Calculated properties

When non-crystalline Si₀.₄₄₃C₀.₁₃₉N₀.₄₁₈:H (21 at.% H, 2.658 g/cm3) is calculated with r²SCAN+rVV10 (remark: a learned potential made the glass), the specific heat capacity in the harmonic approximation at 500 K is 1.10 kJ/(kg K) and the specific heat capacity in the harmonic approximation at 600 K is 1.19 kJ/(kg K).
When non-crystalline aluminum hafnium zirconium lanthanum oxide (Hf/(Al+Hf+Zr+La) = 0.1, Zr/(Al+Hf+Zr+La) = 0.1, La/(Al+Hf+Zr+La) = 0.05) is calculated with r²SCAN+rVV10 (remark: a learned potential made the glass), the specific heat capacity in the harmonic approximation at 100 K is 0.179 kJ/(kg K), the specific heat capacity in the harmonic approximation at 150 K is 0.299 kJ/(kg K), the specific heat capacity in the harmonic approximation at 200 K is 0.402 kJ/(kg K), the specific heat capacity in the harmonic approximation at 250 K is 0.485 kJ/(kg K), the specific heat capacity in the harmonic approximation at 300 K is 0.550 kJ/(kg K) and the specific heat capacity in the harmonic approximation at 400 K is 0.637 kJ/(kg K).
When amorphous Si63La37 oxynitride with 30% N is calculated with r²SCAN+rVV10 (remark: a learned potential made the glass), the k_min(300 K) in the Cahill-Pohl model is 0.95 W m-1 K-1, the κ_min (Cahill-Pohl, high-T limit) is 1.1 W m-1 K-1, the longitudinal sound velocity is 5.42 km/s and the transverse sound speed c_T is 2.83 km/s.
We ran r²SCAN+rVV10 on amorphous Hf65Ta26Si9 oxide (remark: a learned potential made the glass) and found that its ρ is 8.194 g/cm³, its elastic modulus is 112.320 GPa, its ⟨CN_cation⟩ is 5.926, its average nearest-neighbor bond length is 2.042 Å and its E_form is -3.442 eV/atom.
We ran r²SCAN+rVV10 on non-crystalline indium tin silicon oxide (Sn/(In+Sn+Si) = 0.25, Si/(In+Sn+Si) = 0.1) (remark: a learned potential made the glass) and found that its ρ is 6.366 g/cm³, its elastic modulus is 108.213 GPa, its ⟨CN_cation⟩ is 5.550, its average nearest-neighbor bond length is 2.097 Å and its E_form is -1.903 eV/atom.
We ran r²SCAN+rVV10 on amorphous Si70Y30 oxide (remark: a learned potential made the glass; this method failed its lab check; its conductivities tend to be low) and found that its Allen-Feldman thermal conductivity at 600 K is 0.909 W m-1 K-1.
We ran r²SCAN+rVV10 on non-crystalline silicon lanthanum titanium boron oxide (La/(Si+La+Ti+B) = 0.3, Ti/(Si+La+Ti+B) = 0.1, B/(Si+La+Ti+B) = 0.05) (remark: a learned potential made the glass; this method failed its lab check; its conductivities tend to be low) and found that its Allen-Feldman thermal conductivity at 600 K is 0.772 W m-1 K-1.
When non-crystalline aluminum silicon oxide (Si/(Al+Si) = 0.5) is calculated with r²SCAN+rVV10 (remark: a learned potential made the glass), the specific heat capacity in the harmonic approximation at 100 K is 0.254 kJ/(kg K), the specific heat capacity in the harmonic approximation at 150 K is 0.415 kJ/(kg K), the specific heat capacity in the harmonic approximation at 200 K is 0.552 kJ/(kg K), the specific heat capacity in the harmonic approximation at 250 K is 0.667 kJ/(kg K), the specific heat capacity in the harmonic approximation at 300 K is 0.761 kJ/(kg K) and the specific heat capacity in the harmonic approximation at 400 K is 0.900 kJ/(kg K).
When hafnium replacing germanium in non-crystalline GeO₂ (⟨…⟩ over sites) is calculated with DFT (r2SCAN) (remark: the same calculation in HSE06 failed its lab check; a learned potential made the glass), the (+/0) donor level above the valence band is 0.12 eV.
We ran DFT (r2SCAN) on a-Zr-Cu (46 at.% Cu, balance Zr) (remark: a learned potential made the glass) and found that its specific heat capacity in the harmonic approximation at 100 K is 0.223 kJ/(kg K), its specific heat capacity in the harmonic approximation at 150 K is 0.268 kJ/(kg K), its specific heat capacity in the harmonic approximation at 200 K is 0.288 kJ/(kg K), its specific heat capacity in the harmonic approximation at 250 K is 0.298 kJ/(kg K), its specific heat capacity in the harmonic approximation at 300 K is 0.304 kJ/(kg K) and its specific heat capacity in the harmonic approximation at 400 K is 0.310 kJ/(kg K).
When non-crystalline silicon strontium oxide (Si₀.₇₆Sr₀.₂₄O₁.₇₆) is calculated with r²SCAN+rVV10 (remark: a learned potential made the glass; this method failed its lab check; its conductivities tend to be low), the Allen-Feldman thermal conductivity at 100 K is 0.388 W m-1 K-1, the Allen-Feldman thermal conductivity at 150 K is 0.521 W m-1 K-1, the Allen-Feldman thermal conductivity at 200 K is 0.613 W m-1 K-1, the Allen-Feldman thermal conductivity at 250 K is 0.679 W m-1 K-1, the Allen-Feldman thermal conductivity at 400 K is 0.801 W m-1 K-1 and the Allen-Feldman thermal conductivity at 500 K is 0.846 W m-1 K-1.
We ran r²SCAN+rVV10 on amorphous B49H30N21 at 2.272 g/cm³ (remark: a learned potential made the glass) and found that its mean Born effective charge of boron is 0.84 e, its mean Born effective charge of hydrogen is -0.02 e and its mean Born effective charge of nitrogen is -1.99 e.
When non-crystalline boron aluminum silicon magnesium oxide (Al/(B+Al+Si+Mg) = 0.19, Si/(B+Al+Si+Mg) = 0.1, Mg/(B+Al+Si+Mg) = 0.06) is calculated with r²SCAN with HSE06's shift (remark: a learned potential made the glass), the computed E_g (Tauc) is 7.329 eV and the optical constant n at 633 nm is 1.490.
When non-crystalline SiAlBON (23 at.% Si, 9.9 at.% Al, 8.2 at.% B, 30 at.% O and 28.8 at.% N) is calculated with r²SCAN+rVV10 (remark: a learned potential made the glass), the specific heat capacity in the harmonic approximation at 500 K is 1.02 kJ/(kg K) and the specific heat capacity in the harmonic approximation at 600 K is 1.09 kJ/(kg K).
When non-crystalline B₀.₇₇₃C₀.₁₂₅N₀.₁₀₂:H (12 at.% H, 2.025 g/cm3) is calculated with r²SCAN+rVV10 (remark: a learned potential made the glass), the elastic modulus is 219.405 GPa, the mean number of nearest neighbours is 4.786, the average nearest-neighbor bond length is 1.717 Å, the E_form is 0.024 eV/atom and the pressure is -3.780 GPa.
We ran DFT (r2SCAN) on non-crystalline Si₀.₅₉C₀.₁₆₉N₀.₂₄₁:H (17 at.% H, 2.000 g/cm3) (remark: a learned potential made the glass) and found that its static k value is 9.933.